According to LAK, hexagonal MgO in P6_3mc has an electron effective mass of 0.36 mₑ.

At the GFN1-xTB (tight binding) level, cubic MgAg6Cl8 in Fm-3m (-1.6% isotropic strain within the (110) plane) shows an E(ε) − E(0) of 2.044 meV per atom and a mean in-plane stress σ_∥ (positive = tensile) of -0.925 GPa.

At the PBEsol level, SnSi4C5 in P3m1 shows a single-crystal elastic constant C13 of 60.68 GPa, a single-crystal elastic constant C33 of 495.6 GPa and a single-crystal elastic constant C44 of 125.3 GPa.

At the r²SCANh level, vacancy-ordered double perovskite Cs2TeCl6 (external pressure of 3 GPa) shows a calculated minimum direct band gap of 3.434 eV.

At the HSEsol level, cubic CaMg7Ge4 in P-43m (in the CaMg7Si4 lattice) shows a calculated bandgap energy of 0.8 eV.

At the MACE-MPA-0 (machine-learned potential) level, cubic YTaReZn in F-43m (remark: without LO-TO splitting) shows a highest Γ-point phonon frequency of 185 cm^-1.

According to PET-MAD-S 1.6 (machine-learned potential), orthorhombic PbMgCdSn2S5 in Amm2 has a highest Γ-point phonon frequency of the simulation cell of 338.1 cm^-1 and an energy relative to the I4mm ordering with 40% unlike pairs of 0.269 meV per atom.

At the PBE+D3(BJ) level, tetragonal CuSnO2 in I4mm (remark: without LO-TO splitting) shows a highest Γ-point phonon frequency of 493 cm^-1.